Calculated properties

Rb$_2$MnGeS$_4$ (Fddd, #70) by r²SCAN+rVV10 → nearest neighbours (Ge–S) 2.22 Å, nearest neighbours (Mn–S) 2.39 Å, nearest neighbours (Rb–S) 3.47 Å
FeCo2 (C2/m) by DFT-r2SCAN → nearest neighbours (Fe–Co) 2.42 Å
intermetallic Ti$_3$Co$_2$Ni (P4/mmm, #123) by DFT-r2SCAN → nearest neighbours (Ti–Co) 2.57 Å, nearest neighbours (Ti–Ni) 2.59 Å
magnesium cobalt niobium oxide Mg$_{30}$CoNbO$_{32}$ (P4/mmm, #123) by r²SCAN+U → nearest neighbours (Mg–O) 2.00 Å, nearest neighbours (Nb–O) 2.11 Å, nearest neighbours (Co–O) 2.22 Å
actinium silver osmium oxide Ac$_2$AgOsO$_8$ (P$\bar{1}$, #2) by DFT-r2SCAN → nearest neighbours (Os–O) 1.83 Å, nearest neighbours (Ag–O) 2.03 Å, nearest neighbours (Ac–O) 2.48 Å
intermetallic FePd$_6$ (C2/m, #12) by DFT-r2SCAN → nearest neighbours (Fe–Pd) 2.70 Å, nearest neighbours (Pd–Pd) 2.70 Å
YRuCu (Imma) by DFT-r2SCAN → nearest neighbours (Cu–Cu) 2.54 Å, nearest neighbours (Ru–Ru) 2.57 Å, nearest neighbours (Y–Ru) 3.02 Å
Sc$_4$InC$_2$As (P$\bar{6}$m2, #187) by DFT-r2SCAN → nearest neighbours (Sc–C) 2.29 Å, nearest neighbours (Sc–As) 2.83 Å, nearest neighbours (Sc–In) 3.26 Å
intermetallic Nb$_3$W$_2$Mo$_3$ (Immm, #71) by DFT-r2SCAN → nearest neighbours (W–Mo) 2.70 Å, nearest neighbours (Nb–Mo) 2.77 Å
intermetallic Sr$_3$Mg$_6$Zn$_5$ (Pmmn, #59) by DFT-r2SCAN → nearest neighbours (Zn–Zn) 2.59 Å, nearest neighbours (Mg–Zn) 2.79 Å, nearest neighbours (Sr–Zn) 3.29 Å
potassium zinc tin fluoride K$_2$ZnSnF$_6$ (R$\bar{3}$, #148) by DFT-r2SCAN → nearest neighbours (Zn–F) 2.04 Å, nearest neighbours (Sn–F) 2.36 Å, nearest neighbours (K–F) 2.68 Å
intermetallic Sc$_3$FeCo$_2$ (P4/mmm, #123) by DFT-r2SCAN → nearest neighbours (Sc–Co) 2.70 Å, nearest neighbours (Sc–Fe) 2.85 Å